Calculations on a neutral Sb vacancy (site 1 of 3) in Ca2Pd3AgSb4 (P-4m2) (30-atom cell) with v2-sregTM yield a density of states within about 0.4 eV of the Fermi level of 0.437 states/eV per atom. With HSE06 hybrid DFT, we obtain for ruthenium at the molybdenum position (Ru(Mo)) in MoP2 (Cmc2_1) (1/12 substitution) a density of states within about 0.4 eV of the Fermi level of 0.105 states/eV per atom. With r2SCAN meta-GGA, we obtain for palladium at the ruthenium position (Pd(Ru)) in Ti2WRu (P4/mmm) (doped with 25% palladium) a density of states within about 0.4 eV of the Fermi level of 0.763 states/eV per atom. Calculations on a neutral aluminum-on-tin antisite defect (Al(Sn)) (site 3 of 4) in ZrMn6AlSn5 (P-6m2) (cell size N_atoms = 39) with DFT-LDA yield a density of states within about 0.4 eV of the Fermi level of 0.788 states/eV per atom, a spin polarisation near the Fermi level of 17.82 % and a largest spin moment on one atom of 2.039 μB. Calculations on germanium at the silicon position (Ge(Si)) (next to 5 Si, 4 V and 1 W) in VW2MoSi8 (P4/mmm) (1/32 substitution) with HSE06 hybrid DFT yield a density of states within about 0.4 eV of the Fermi level of 0.178 states/eV per atom. Calculations on a neutral vacant magnesium site (Va(Mg)) (site 3 of 4) in Ca3Mg7Ag4 (C2/m) (cell size N_atoms = 42) with DFT (PBEsol) yield a density of states within about 0.4 eV of the Fermi level of 0.525 states/eV per atom. With HSE06 hybrid DFT, we obtain for zirconium at the tantalum position (Zr(Ta)) (site 3 of 3) in TiTaC2 (P4mm) (1/12 substitution) a density of states within about 0.4 eV of the Fermi level of 0.220 states/eV per atom. With rev-vdW-DF2, we obtain for Sc2Rh5B2Ge (P4/mbm) a density of states within about 0.4 eV of the Fermi level of 0.274 states/eV per atom. With HSE06 hybrid DFT, we obtain for phosphorus at the nitrogen position (P(N)) (site 4 of 5) in Ti6Cr2C3N5 (P1) (1/10 substitution) a density of states within about 0.4 eV of the Fermi level of 0.184 states/eV per atom, a spin polarisation near the Fermi level of -31.27 %, a net spin moment of the cell of 8.179 μB and a largest spin moment on one atom of 2.382 μB. With r2SCAN+rVV10, we obtain for tellurium at the boron position (Te(B)) in AlB2-type VB2 (doped with 3.12% tellurium) a density of states within about 0.4 eV of the Fermi level of 0.457 states/eV per atom. With r2SCAN+rVV10, we obtain for cobalt at the iridium position (Co(Ir)) in Hf2MnIr (P4/mmm) (1/8 substitution) a density of states within about 0.4 eV of the Fermi level of 0.380 states/eV per atom, a spin polarisation near the Fermi level of 11.59 %, a net spin moment of the cell of 1.009 μB and a largest spin moment on one atom of 1.497 μB. Calculations on Pt substituting for Co in B2 CoAl (Pm-3m) (1 in 16) with DFT (PBEsol) yield a density of states within about 0.4 eV of the Fermi level of 0.559 states/eV per atom. Calculations on Pb substituting for Cu (site 2 of 2) in Cu3SbSe4 (I-42m) (16.7% Pb) with optB88-vdW yield a density of states within about 0.4 eV of the Fermi level of 0.553 states/eV per atom. Calculations on a neutral palladium-on-tin antisite defect (Pd(Sn)) in ZrPdSn (P6_3/mmc) (cell size N_atoms = 36) with BEEF-vdW yield a density of states within about 0.4 eV of the Fermi level of 0.568 states/eV per atom. Calculations on tantalum at the yttrium position (Ta(Y)) (site 1 of 2) in YSi3 (I4/mmm) (1/8 substitution) with PBEsol+U+SOC yield a density of states within about 0.4 eV of the Fermi level of 0.394 states/eV per atom. With DFT-LDA, we obtain for cadmium at the indium position (Cd(In)) in MgSc2In (P4/mmm) (1/8 substitution) a density of states within about 0.4 eV of the Fermi level of 0.940 states/eV per atom. With r2SCAN meta-GGA, we obtain for Sc4CNSe2 (P2/m) a density of states within about 0.4 eV of the Fermi level of 0.280 states/eV per atom. With r2SCAN+D3(BJ), we obtain for RbVOI4 (C2/m) a density of states within about 0.4 eV of the Fermi level of 0.376 states/eV per atom, a spin polarisation near the Fermi level of 5.67 % and a largest spin moment on one atom of 1.315 μB. With r2SCAN+rVV10, we obtain for a neutral Mo vacancy in Nb3Mo (P4/mmm) (32-atom cell) a density of states within about 0.4 eV of the Fermi level of 1.093 states/eV per atom. With DFT (PBEsol), we obtain for zirconium at the plutonium position (Zr(Pu)) in fluorite-type PuH2 (1/8 substitution) (remark: not the ground state) a density of states within about 0.4 eV of the Fermi level of 1.488 states/eV per atom, a spin polarisation near the Fermi level of 85.61 %, a net spin moment of the cell of 37.88 μB and a largest spin moment on one atom of 4.305 μB. With DFT (PBEsol), we obtain for a neutral Mg vacancy (site 1 of 5) in Mg14InSn (P4/mmm) (32-atom cell) (remark: doubtful) a density of states within about 0.4 eV of the Fermi level of 0.398 states/eV per atom. Calculations on Pb substituting for Hf (site 2 of 2) in Hf3Ti4N7 (R-3m) (11.1% Pb) with r2SCAN meta-GGA yield a density of states within about 0.4 eV of the Fermi level of 0.354 states/eV per atom. With r2SCAN+rVV10, we obtain for a neutral silver-on-cobalt antisite defect (Ag(Co)) (next to 4 Ag, 6 Co and 2 Ni) in Co4Ni3Ag (P2/m) (cell size N_atoms = 32) a density of states within about 0.4 eV of the Fermi level of 0.853 states/eV per atom, a spin polarisation near the Fermi level of -68.58 %, a net spin moment of the cell of 36.43 μB and a largest spin moment on one atom of 2.032 μB. With DFT (PBEsol), we obtain for a neutral H interstitial in HfCoAs (Pnma) (24-atom cell) a density of states within about 0.4 eV of the Fermi level of 0.477 states/eV per atom. Calculations on platinum at the nickel position (Pt(Ni)) (next to 4 Ni and 8 Zn) in FeNi4Zn3 (P4/mmm) (doped with 12.5% platinum) with GAM yield a density of states within about 0.4 eV of the Fermi level of 0.525 states/eV per atom, a spin polarisation near the Fermi level of -36.55 %, a net spin moment of the cell of 7.473 μB and a largest spin moment on one atom of 2.957 μB. Calculations on Mg2Ni3In (P6_3/mmc) with DFT-LDA yield a density of states within about 0.4 eV of the Fermi level of 0.678 states/eV per atom. Calculations on IrGa4Al (I4/mcm) with TASK yield a density of states within about 0.4 eV of the Fermi level of 0.324 states/eV per atom. With rMS-RPBEl, we obtain for silver at the nickel position (Ag(Ni)) in CuAl2-type Ta2Ni (1/8 substitution) a density of states within about 0.4 eV of the Fermi level of 0.896 states/eV per atom. Calculations on a neutral vacant zirconium site (Va(Zr)) in CaZr2Zn6 (P6/mmm) (cell size N_atoms = 27) with DFT (PBEsol) yield a density of states within about 0.4 eV of the Fermi level of 0.700 states/eV per atom. With HSE06 hybrid DFT, we obtain for a neutral vacant niobium site (Va(Nb)) (site 4 of 4) in Nb4WSe10 (Cm) (cell size N_atoms = 45) a density of states within about 0.4 eV of the Fermi level of 0.488 states/eV per atom. With SG4, we obtain for bismuth at the germanium position (Bi(Ge)) (site 2 of 6) in Ge6Si5C (Pm) (1/12 substitution) a density of states within about 0.4 eV of the Fermi level of 0.145 states/eV per atom. With HSE06 hybrid DFT, we obtain for a neutral vacant germanium site (Va(Ge)) in Ti3Mo3Ge2Si (P31m) (cell size N_atoms = 27) a density of states within about 0.4 eV of the Fermi level of 0.477 states/eV per atom.